DFT results

[DLPNO-CCSD(T)/CBS//B3LYP-D4 plus ωB97M-V/SMD solvation with no outer waters and a literature proton hydration energy] dissociation of [MoO₃F(H₂O)]⁻ into [MoO₃F(OH)]²⁻ and H⁺ in water (remark: the same calculation in ωB97M-V/SMD missed its lab check; the method's mean absolute error on like measurements is 4.4 log units): acid dissociation constant (pKa) at 25 °C = 13.1